Calculated properties

[RPBE//r2SCAN+rVV10] 4H-SiC(000-1) with an adlayer of H, neutral Ga atom on Si's site, 0.98 nm² cell (remark: r2SCAN+rVV10 missed its lab check; a state is metallic, and so sensitive to the k-mesh): segregation energy from the sixth atomic layer to the second atomic layer (negative if favourable) = 0.12 eV, segregation energy from the sixth atomic layer to the fourth atomic layer (negative if favourable) = 0.01 eV
[r2SCAN+rVV10] H-terminated GaN(0001)-(2×2) with N adatoms, neutral C atom on N's site, 1.05 nm² cell (remark: this method missed its lab check; the polar slab has an unscreened field): segregation energy from the sixth atomic layer to the second atomic layer, negative if favourable = -0.91 eV, segregation energy from the sixth to the fourth atomic layer, negative if favourable = -0.08 eV
[HSE06-D3(BJ)//r2SCAN+rVV10] hydrogen-terminated Si(110) surface, neutral S atom on Si's site, 1.25 nm² cell (remark: r2SCAN+rVV10 missed its lab check): segregation energy from the sixth atomic layer to the second atomic layer, negative if favourable = 0.06 eV, E_seg (layer 6 → layer 3), negative if favorable = 0.05 eV, segregation energy from the sixth to the fourth atomic layer, negative if favourable = 0.00 eV
[HSE06-D3(BJ)//r2SCAN+rVV10] clean (111)B surface of GaAs with 2×2 reconstruction, neutral In atom on Ga's site, 1.66 nm² cell (remark: r2SCAN+rVV10 missed its lab check): segregation energy from the sixth atomic layer to the second atomic layer, negative if favourable = -0.18 eV, segregation energy from the sixth to the fourth atomic layer, negative if favourable = -0.07 eV
[RPBE//r2SCAN+rVV10] H-covered GaN(000-1), neutral Al atom on Ga's site, H on three top atoms in four, 1.05 nm² cell (remark: r2SCAN+rVV10 missed its lab check): segregation energy from the sixth atomic layer to the second atomic layer, negative if favourable = 0.00 eV, segregation energy from the sixth to the fourth atomic layer, negative if favourable = 0.00 eV
[r2SCAN+rVV10] 4H-polytype SiC(0001) covered by H, neutral B atom on C's site, 0.98 nm² cell (remark: this method missed its lab check): segregation energy from the sixth atomic layer to the second atomic layer, negative if favourable = -0.06 eV, segregation energy from the sixth to the fourth atomic layer, negative if favourable = 0.04 eV
[HSE06-D3(BJ)//r2SCAN+rVV10] clean GaN(0001)-2×2 with Ga adatoms, neutral As atom on N's site, 1.05 nm² cell (remark: r2SCAN+rVV10 missed its lab check): segregation energy from the sixth atomic layer to the second atomic layer, negative if favourable = -1.70 eV
[ωB97M-V//r2SCAN+rVV10] clean (111)B surface of GaAs with 2×2 reconstruction, neutral Al atom on Ga's site, 1.66 nm² cell (remark: r2SCAN+rVV10 missed its lab check): segregation energy from the sixth atomic layer to the second atomic layer, negative if favourable = 0.00 eV, segregation energy from the sixth to the fourth atomic layer, negative if favourable = -0.01 eV